When orthorhombic MoSiC₂ (Amm2, #38) (Pm ordering, 67% unlike pairs) is calculated with PET-OMAD-S (machine-learned potential), the energy relative to the R3m ordering is 100.6 meV per atom. When monoclinic SnCs₄TeS₃ (Cc, #9) is calculated with LDA (remark: doubtful: it includes the strain energy of another functional's geometry), the energy relative to the R3m ordering is -9.809 meV per atom. We ran PBE on rhombohedral Zn₃Mg₄O₇ (R3̄m, #166) (R3̄m ordering, 29% unlike pairs) and found that its energy relative to the R3m ordering is -0.027 meV per atom. When cubic ordered Ga₀.₅Al₀.₅As (F4̄3m, #216) is calculated with PET-MAD-S 1.6 (machine-learned potential), the energy relative to the R3m ordering is -0.178 meV per atom. When monoclinic antimony arsenide (SbAs) (P2/m, #10) is calculated with LDA (remark: doubtful: it includes the strain energy of another functional's geometry), the energy relative to the R3m ordering is 33.64 meV per atom. We ran PBEsol on tetragonal ordered ZnS₀.₅Se₀.₅ (P4̄m2, #115) (remark: doubtful: it includes the strain energy of another functional's geometry) and found that its energy relative to the R3m ordering is -2.732 meV per atom. When GaAlP2 (P-4m2) is calculated with GFN1-xTB (tight binding), the energy relative to the R3m ordering is -3.847 meV per atom. When orthorhombic Al₃GaAs₃Sb (Ima2, #46) is calculated with PBE (remark: doubtful: it includes the strain energy of another functional's geometry), the energy relative to the R3m ordering is 2.908 meV per atom. When orthorhombic GaB₃SbAs₃ (Ima2, #46) (Cm ordering, 42% unlike pairs) is calculated with PBE (remark: doubtful: it includes the strain energy of another functional's geometry), the energy relative to the R3m ordering is 9.447 meV per atom. We ran BLYP on cubic aluminum monoxycarbide (Al₂CO) (F4̄3m, #216) (remark: doubtful: it includes the strain energy of another functional's geometry) and found that its energy relative to the R3m ordering is 1.973 meV per atom. When tetragonal ordered AlP₀.₅As₀.₅ (P4̄m2, #115) is calculated with GFN1-xTB (tight binding), the energy relative to the R3m ordering is -2.414 meV per atom. We ran PET-MAD-S 1.6 (machine-learned potential) on orthorhombic ordered GaAs₀.₅Sb₀.₅ (Ima2, #46) and found that its energy relative to the R3m ordering is -2.066 meV per atom. When cubic ordered InP₀.₅As₀.₅ (F4̄3m, #216) is calculated with PBE+rVV10L (remark: doubtful: it includes the strain energy of another functional's geometry), the energy relative to the R3m ordering is -0.024 meV per atom. We ran AM05 on tetragonal ordered Cd₀.₅Hg₀.₅S (P4̄m2, #115) and found that its energy relative to the R3m ordering is 1.511 meV per atom. We ran PBEsol on monoclinic MgCaOS (P2₁/m, #11) (Pm ordering, 50% unlike pairs) and found that its energy relative to the R3m ordering is -5.011 meV per atom. When monoclinic SnPbSTe (Cm, #8) is calculated with PBEsol, the energy relative to the R3m ordering is 0.686 meV per atom.